Within PBE, a (001) film of MgZnO2 (parent-cubic {100} orientation, thickness of about 9 Å, with replacement of the outermost zinc by copper) is found to have a density of states within about 0.2 eV of the Fermi energy of 0.283 states/eV per atom.

Within WC, In4PSb3 in Amm2, orthorhombic is found to have a mean atomic volume of 32.7 Å³/atom.

Substitutional I on the Te site (I_Te) (site 3 of 5) in Hf3Zr2S5Te5 in P3m1, trigonal (doped with 20% iodine) was studied in PBE+D3(BJ), where its density of states within about 0.4 eV of the Fermi energy equals 0.349 states/eV per atom.

Within PBEsol, the (110) surface of Ti2HfCN2 in I4/mmm (6.6 Å film) (remark: doubtful: it includes the strain energy of another functional's geometry) is found to have an E_surf of 1.55 J m⁻².